Computed values

kesterite-type Cu2ZnGeSe4, positive charge carriers (holes); HSE06+SOC; maximum PF/τ at 300 K 10 ×10¹⁰ W/(m K² s); maximum PF/τ at 600 K 35 ×10¹⁰ W/(m K² s); maximum PF/τ at 900 K 64 ×10¹⁰ W/(m K² s)
CdZnSeS (space group P3m1), at 300 K; r2SCAN; cubic-to-harmonic force ratio in percent at classical thermal displacements 23; percent of heat-carrying phonon scattering due to four-phonon processes 22; percentage contribution of tunneling to thermal conductivity 0.00
BaAg2SiTe3S (space group No. 8); r2SCAN+rVV10 and r2SCAN; ν of the strongest IR band 503 1/cm; infrared intensity I_IR of the strongest IR-active phonon 564 km/mol; total IR intensity 1737 km/mol; highest LO frequency of the IR-active modes 520 1/cm
HgZnS2 (space group Cm); r2SCAN; elastic modulus c46 7.5 GPa
CuZn2GaTe4 (space group No. 121); r2SCAN+rVV10; formation enthalpy -0.42 eV per atom
luzonite-type In0.25Ga0.75P; r2SCAN; valence band edge slope dE_v/dT at 300 K with fixed lattice parameters 0.13 meV/K; zero-point renormalization of the valence band maximum at fixed lattice parameters 29 meV; fixed-lattice ΔE_VBM(300 K) 54 meV
ordered Mg0.5Zn0.5Te (space group No. 33); r2SCAN+rVV10; one-dimensional rms displacement of Mg atoms at 298 K 0.135 Å; one-dimensional rms displacement of Zn atoms at 298 K 0.132 Å; one-dimensional rms displacement of Te atoms at 298 K 0.118 Å
Ca3Cu2Zn2P4 (space group No. 164), negative charge carriers (e⁻); HSE06+SOC; maximum PF/τ at 300 K 14 ×10¹⁰ W/(m K² s); maximum PF/τ at 600 K 44 ×10¹⁰ W/(m K² s); maximum PF/τ at 900 K 76 ×10¹⁰ W/(m K² s)